When an In atom (bonded to 5 O; 3.21 Å from the defect) at an O vacancy holding two H (charge +2; as one H on metal and a hydroxyl; the missing O was bonded to 3 Ga; nearest metals Ga at 1.5 Å, Zn at 2.9 Å, Ga at 3.0 Å, Ga at 3.0 Å and Ga at 3.0 Å) in amorphous mixed oxide of indium, gallium and zinc in the atomic proportions 1:4:1 is calculated with HSE06 on r2SCAN geometries (remark: such values missed their lab check, which had only other elements; a learned potential made the glass; includes a lasting rearrangement of the glass; the sign means little, as η is near 1), the C_Q(¹¹⁵In) is 256 MHz.

When Zr at the Σ7 (111) twist grain boundary in fcc Cu (one solute atom per 1.16 nm²) is calculated with r²SCAN (remark: only its sign was checked against measurements), the free-surface minus interface segregation energy per solute atom (Rice-Wang, negative = embrittling), with the most stable site on either fracture surface is 0.21 eV and the ΔW_sep (solute at its lowest-energy fracture-surface site) is 0.03 J m⁻².

When aluminum-doped ZrO2, antipolar orthorhombic phase (Pbca), 12.5% of cation sites doped, 3.12% of oxygen sites vacant as compensation (epitaxially strained to the (001) plane of the polar phase at -2% biaxial strain, in its own lowest-energy orientation, single Zr28Al4O62 SQS) is calculated with r2SCAN+rVV10 (remark: not checked against measurements; the polar phase is strongly distorted), the energy above the polar Pca2_1 film is 14.2 meV per formula unit.

We ran rev-vdW-DF2 on atomic aluminum adsorbed on rhodium (211) with aluminum preadsorbed at 5.6 atoms/nm² (surface cell area 1.07 nm²) (remark: this method missed its lab check on clean surfaces) and found that its E_form relative to bulk Al is -1.38 eV and its shift in adsorption energy vs. the clean surface (positive if weaker) is 0.76 eV.

We ran r²SCAN on a Zn atom (bonded to 5 O; to 4 O without the defect; 2.53 Å from the defect) at interstitial H (charge +1; as a hydroxyl; nearest metals Zn at 2.4 Å, Zn at 2.4 Å, Zn at 2.5 Å, Zn at 2.7 Å and In at 2.7 Å) in amorphous mixed oxide of indium, gallium and zinc in the atomic proportions 1:1:4 (remark: such values missed their lab check; a learned potential made the glass) and found that its QCC C_Q for Zn-67 is 18.6 MHz and its quadrupolar asymmetry parameter ηQ is 0.79.

We ran DD-PBE0 on HSE06 geometries on Cl on O's site next to F on O's site in alpha-Al2O3 (R-3c) (charge -1, spin 1/2, about C1 symmetry, nucleus: Al with 5 O at 1.83 to 2.14 Å, 2.48 Å from the atom with the most spin) (remark: this charge is never the stable one; the isotropic part lacks core polarization) and found that its ²⁷Al Fermi contact coupling A_iso is 417 MHz and its axial part b of the aluminum-27 hyperfine interaction (A∥ = A_iso + 2b) is 17.2 MHz.

We ran transition-state theory with Eckart tunneling on r2SCAN-D4//ωB97X-D3(BJ) (ωB97X-V for some structures) on the gas-phase reaction WCl5 + cyclo[OSiH2OSiH2OSiH2OSiH2] → W(OSiH2OSiH2OSiH2OSiH2Cl)Cl4 (second reactant: a molecular model of a siloxane ring of four Si; surface modeled: silica) (remark: not checked against measurements; strong spin-orbit coupling is left out) and found that its log10(k∞/cm³ molecule⁻¹ s⁻¹) at 100 °C is -21.2, its log10(k∞/cm³ molecule⁻¹ s⁻¹) at 200 °C is -20.1, its log10(k∞/cm³ molecule⁻¹ s⁻¹) at 300 °C is -19.3 and its log10(k∞/cm³ molecule⁻¹ s⁻¹) at 400 °C is -18.7.

When the phosphorus interstitial in orthorhombic ordered Mg0.5Zn0.5O (Pmc2_1, no. 26) (alloy with an ordered atomic arrangement) is calculated with r²SCAN (remark: the spin is unsure; a lower state may be missing; this charge state isn't settled), the m_loc(P), q = 0, PAW-sphere projection is 0.31 Bohr magnetons.

When the first transition state of H3PO4-mediated Si-N bond cleavage in Si(NH2)(OH)2-NH2 (silicon nitride cluster) with H3O⁺ present, in water (3 further explicit waters, etchant at 1 mol/L, its parts already together, associative path; at this point: Si-O forms) is calculated with B3LYP-D4/C-PCM, the r(Si–N_leaving) is 1.822 Å, the magnitude of the imaginary wavenumber is 60 cm⁻¹, the forming Si–O bond distance is 2.630 Å and the angle θ between the incipient bond and the bond to the leaving group (LG) is 72 deg.

When V_In defect in the interface region of Al2O3 on In0.5Ga0.5As(110) (2.6 Å into the In0.5Ga0.5As from interface 2, lower (110) In0.5Ga0.5As surface against Al2O3, 4 As nearest neighbours) is calculated with r²SCAN (remark: one site in one model; one charge is only metastable; includes a wider rearrangement of the stack; the carrier is trapped on other atoms nearby; the defect moves or rebonds away from this site; not converged with the cell's size; a charge may be bound only by the small cell; an unsure charge correction; the same calculation in HSE06 missed its lab check), the E(-2/-3) − EV, with EV of In0.5Ga0.5As is 0.37 eV.

When In-substituted 4H-SiC (P63mc, dopant concentration 3.8×10²⁰ cm⁻³, 0.781% of C positions) (dopants: neutral and periodic, site: hexagonal, neighbors: 4 Si, lattice: undoped r2SCAN, site symmetry: 3m, SOC: off) is calculated with TASK on r2SCAN geometries (remark: not checked against measurements; another form is close in energy, and other methods may prefer it), the calculated mean energy of the second-lowest minority-spin In p level in the gap (above the valence band edge) is 1.78 eV, the calculated bottom of the second-lowest minority-spin In p level in the gap (above the valence band edge) is 1.59 eV, the calculated top of the second-lowest minority-spin In p level in the gap (above the valence band edge) is 2.01 eV, the filling of the second-lowest minority-spin In p level in the gap is 51 % and the share on In of the second-lowest minority-spin In p level in the gap is 33 %.

We ran DD-PBE0 on HSE06 geometries on yttrium replacing hafnium adjacent to indium replacing hafnium in monoclinic hafnia (P2_1/c, no. 14) (charge -1, spin 1/2, about C1 symmetry, nucleus: O with 2 Hf at 2.14 to 2.18 Å, 1 In at 2.19 Å and 1 Y at 2.32 Å, 2.47 Å from the atom with the most spin) (remark: this charge is never the stable one) and found that its isotropic part of the ¹⁷O hyperfine tensor is -14.9 MHz, its A_dip(¹⁷O) (A∥ = A_iso + 2A_dip) is -16.4 MHz and its atomic spin population (Voronoi partitioning) is 0.096 electrons.

We ran RPBE//rev-vdW-DF2 on CH3C(CH2)NCCH3 adsorbate on Al/Cu-terminated θ-phase CuAl2(101) (remark: the same calculation in rev-vdW-DF2 missed its lab check) and found that its formation energy referenced to gas-phase CH4, NH3 and H2 is 6.79 eV.

We ran RPBE on interfacial diffusion of Be along the Ti-terminated Rh(111)–TiN(111) coincidence boundary (16:13 coincidence cell, rotation angle 13.9°, TiN strained by -0.4% and -0.4%) (remark: the same calculation in r2SCAN missed its lab check; an idealized interface) and found that its Q ∥ [-101] (incl. any defect formation) is 2.38 eV and its Q ∥ [1-21] (incl. any defect formation) is 2.38 eV.

When osmium replacing tin in rutile stannic oxide (M_tot = 2 μ_B at q = +2, M_tot = 3 μ_B at q = +1, metastable state at q = +2) is calculated with DD-r2SCAN (remark: such values missed their lab check), the vertical photoluminescence energy for electron capture at charge +2 is 1.99 eV, the vertical photoionisation energy for electron release from charge state +1 is 3.76 eV, the vertical emission energy for radiative hole capture at charge state +1 is 0.23 eV and the vertical optical ionization energy, hole to the valence band, initial charge state +2 is 2.00 eV.

When the fragmentation of an isolated Sc(OAc)3 molecule into Sc(OAc)2⁻ and OAc upon electron attachment is calculated with ωB97M-V//ωB97X-D3(BJ) (remark: not checked against measurements), the thermochemical threshold at 0 K is 5.77 eV.

We ran rev-vdW-DF2 on an ordered monolayer of the carboxylic acid C7H5F9O2 (R-COOH → RCOO* + H*, R = 1H,1H,2H,2H-perfluorohexyl, H* on a surface anion) on pristine GaN(10-10) (areal density 2.03 nm⁻², 1-molecule supercell) (remark: this kind of calculation missed its lab check) and found that its monolayer thickness d between the uppermost atoms of the uncoated substrate and of the molecules, neglecting H is 5.7 Å.

When a surface Zr atom (bonded to 6 O, and to Cl of the adsorbate; 1.4 Å below the adsorbate-free surface's top heavy atom; one of 3 alike) beside intact adsorbed Si2Cl6 on clean (-111)-oriented monoclinic ZrO2 surface (adsorbed at an areal density of 0.75/nm²) is calculated with PBEsol ΔSCF on r2SCAN+rVV10 geometries (remark: its lab check passed, but had no case like this; its calibration, in a metal, may not carry over; at best metastable, as a reacted form is lower; less sure for a transition metal in a compound), the binding energy Eb of the zirconium 3d5/2 level with respect to the vacuum level of the surface without adsorbates (calibrated to one measured line) is 186.48 eV.

We ran HSE on ruthenium replacing gallium in zinc-blende gallium(III) phosphide (charge -1, spin 1, about C3v symmetry, nucleus: P with 4 Ga at 2.36 to 2.38 Å, 5.98 Å from the atom with the most spin, mean of 3 alike) (remark: the ground state is unsure; the isotropic part lacks core polarization) and found that its eigenvalue of A(³¹P) closest to zero is 11.4 MHz, its ³¹P hyperfine parameter Ayy (principal value of intermediate magnitude) is 11.5 MHz and its strongest principal phosphorus-31 hyperfine coupling is 14.6 MHz.

When the copper interstitial adjacent to carbon replacing oxygen in alpha-quartz silicon dioxide (M_tot = 1 μ_B at q = -2, M_tot = 0 μ_B at q = -3, metastable state at q = -2) is calculated with HSE (remark: one charge is never the lowest (negative U); an unsure charge correction; such values missed their lab check), the reorganization energy in charge state -2, from the optimized geometry of charge state -3 is 1.10 eV, the Huang–Rhys factor in charge state -2, starting from the geometry of charge state -3 is 20, the ħω_eff, charge state q = -2, along the -2/-3 configuration coordinate is 45 meV, the reorganization energy in charge state -3, from the optimized geometry of charge state -2 is 1.22 eV, the Huang–Rhys factor in charge state -3, starting from the geometry of charge state -2 is 21 and the ħω_eff, charge state q = -3, along the -2/-3 configuration coordinate is 48 meV.

We ran GGA-PBEsol on an uncharged 180° domain wall in an NbOI2-type monolayer of NbOClI (Cl above, I below) (started between two pairs of chains, two walls per 2 cells) (remark: not checked against measurements; the wall may be at a saddle, and functionals differ widely) and found that its domain wall energy (negative if stripe domains are favored) is -0.04 meV/Å and its maximum polar displacement between domain walls normalized to the single-domain value is 0.99.

We ran TASK on V_O–Cl complex near the a-HfO2/a-SiO2 interface (distance from interface 1 into the amorphous HfO2: 2.7 Å) (remark: one site in one model; shallow levels aren't counted) and found that its equilibrium charge state for EF = E_VBM of a-HfO2 is 1 e and its q at EF = E_CBM of amorphous HfO2 is -3 e.

When a freestanding nanowire (growth direction [001], diameter 1.54 nm) of orthorhombic hafnium disilicide (HfSi2) (Cmcm, no. 63) (wire stoichiometry Hf14Si28, 42 atoms in the 1D unit cell, temperature 300 K, axial current flow) is calculated with PBEsol + non-self-consistent spin-orbit coupling on rescaled r2SCAN geometries (remark: not checked against measurements; partly reconstructed from the ideal cut), the ballistic Landauer conductance at μ − EF = -0.2 eV is 8.84 G₀, the ballistic Landauer conductance at μ − EF = -0.1 eV is 6.57 G₀, the ballistic Landauer conductance at μ − EF = +0.1 eV is 5.59 G₀ and the ballistic Landauer conductance at μ − EF = +0.2 eV is 6.51 G₀.

When the reaction Si-N + HBr → Si-Br + H-N of one molecule with one Si-N bond in non-crystalline Hf2Si2O5N2 (attack on Si bonded to 3 O and 1 N, at one 1.69 Å bond chosen for a low-energy TS, the leaving N linked to 1 Si and 3 Hf with angles of 95°, 97° and 138° to that bond) is calculated with PBE0-D3(BJ) on r2SCAN+rVV10 geometries (remark: a learned potential made the glass; the molecule splits at another bond first; the attacked bond doesn't fully break), the calculated product-state energy gap of the cell at the Gamma point is 5.01 eV.